Computed values

We ran r²SCAN on orthorhombic NiCoV₂Nb₂ in Amm2 and found that its largest atom-resolved magnetic moment is 1.06 μ_B, its volume magnetization μ_0M is 0.00 T and its magnitude of the spin polarization at the Fermi level is 0.00 %.

When triclinic Zr₄YO₉ in P1 is calculated with r²SCAN (remark: the magnetic order is undecided), the largest atom-resolved magnetic moment is 0.16 μ_B, the volume magnetization μ_0M is 0.068 T and the energy by which FM order is favored over the best competing order is 0.0 meV per magnetic atom.

When hexagonal HfNi₂Si in P6₃/mmc is calculated with r²SCAN (remark: the magnetic order is undecided), the largest atom-resolved magnetic moment is 0.08 μ_B, the volume magnetization μ_0M is 0.04 T and the energy by which FM order is favored over the best competing order is 0.0 meV per magnetic atom.

We ran r²SCAN on monoclinic Pt₂Ni₅ in C2/m and found that its largest atom-resolved magnetic moment is 0.89 μ_B, its volume magnetization μ_0M is 0.65 T, its magnitude of the spin polarization at the Fermi level is 75 % and its energy by which FM order is favored over the best competing order is 60 meV per magnetic atom.

We ran r2SCAN+rVV10 on orthorhombic Au₂Rb₆Se in Immm (remark: the magnetic order is undecided) and found that its largest atom-resolved magnetic moment is 0.05 μ_B, its volume magnetization μ_0M is 0.04 T and its magnitude of the spin polarization at the Fermi level is 16 %.

We ran r²SCAN on Nb2Fe3Si in P63/mmc and found that its largest atom-resolved magnetic moment is 2.29 μ_B, its volume magnetization μ_0M is 0.00 T, its magnitude of the spin polarization at the Fermi level is 0.00 % and its energy by which FM order is favored over the best competing order is -23 meV per magnetic atom.

When A-site-ordered perovskite Fe₄Cu₃GdO₁₂ is calculated with r2SCAN+U, the largest atom-resolved magnetic moment is 6.93 μ_B, the volume magnetization μ_0M is 0.00 T and the energy by which FM order is favored over the best competing order is -161 meV per magnetic atom.

We ran r2SCAN+U on Li5Ni2Fe5O12 in P2/m and found that its largest atom-resolved magnetic moment is 3.99 μ_B, its volume magnetization μ_0M is 1.33 T and its energy by which FM order is favored over the best competing order is -35 meV per magnetic atom.

We ran r²SCAN on cubic MnPbF₆ in Fm3̄m and found that its largest atom-resolved magnetic moment is 2.47 μ_B, its volume magnetization μ_0M is 0.00 T and its energy by which FM order is favored over the best competing order is -3 meV per magnetic atom.

We ran r²SCAN on rhombohedral GdLaO₂ in R3̄m and found that its largest atom-resolved magnetic moment is 6.86 μ_B, its volume magnetization μ_0M is 0.00 T, its magnitude of the spin polarization at the Fermi level is 0.00 % and its energy by which FM order is favored over the best competing order is -8 meV per magnetic atom.

When rhombohedral NiTa in R3̄m is calculated with r²SCAN (remark: the magnetic order is undecided), the largest atom-resolved magnetic moment is 0.54 μ_B, the volume magnetization μ_0M is 0.11 T, the magnitude of the spin polarization at the Fermi level is 3 % and the energy by which FM order is favored over the best competing order is 0.0 meV per magnetic atom.

We ran r²SCAN on trigonal GaCoMn in P3̄m1 and found that its largest atom-resolved magnetic moment is 3.54 μ_B, its volume magnetization μ_0M is 0.00 T, its magnitude of the spin polarization at the Fermi level is 0.00 % and its energy by which FM order is favored over the best competing order is -25 meV per magnetic atom.